Simulation summary

At the r2SCAN+rVV10 level, the (101) surface of Ge2Se3S (space group I212121) (remark: about 1.1 eV less on a face of like energy) shows an ionization potential (semilocal DFT) of 6.34 eV and an electron affinity χ from a semilocal functional of 5.26 eV.